{"compound": "vacant O site near the boundary between a nitrided SiO2 film and the polar faces of the 4H polytype of SiC", "system": "2.1 Å into the amorphous SiO2 from interface 1, the Si face, (0001), of 4H-SiC against nitrided SiO2, total charge +1, reaction: Si-H-Si → Si-Si + H on a nearby anion", "method": "HSE", "remark": "one path at one site in one model; not checked against measurements", "forward activation energy [eV]": 2.63, "reverse activation energy [eV]": 1.26, "energy of reaction (final minus initial state) [eV]": 1.37}
{"compound": "threefold-coordinated Si atom with one dangling bond and three Si neighbours, near the interface between HfO2 and Si(001)", "system": "0.7 Å into the Si from interface 2, the lower (001) face of Si against HfO2, total charge 0, reaction: Si-H + H′2 → Si-H′ + HH′", "method": "r²SCAN", "remark": "one path at one site in one model; the same calculation in HSE06 missed its lab check", "forward activation energy [eV]": 1.80, "reverse activation energy [eV]": 1.45, "energy of reaction (final minus initial state) [eV]": 0.35}
{"compound": "silicon dangling bond with two O back-bonds and one Si back-bond near the SiO2/Si(001) interface (model no. 2)", "system": "0.9 Å into the amorphous SiO2 from interface 1, total charge 0, reaction: Si-F → bare Si + F in a nearby bond", "method": "RPBE", "remark": "one path at one site in one model; a route with other bond changes is lower; more than one step, with one saddle converged; not checked against measurements", "forward activation energy [eV]": 3.16}